Within RPA+rSE@PBEsol//r2SCAN+rVV10, BCl3 adsorbed on α-cristobalite SiO2(101) with 4.9 single silanols per nm² (coverage 0.61 per nm², intact) (remark: not checked against measurements) is found to have an adsorption energy (negative if bound) of -0.60 eV.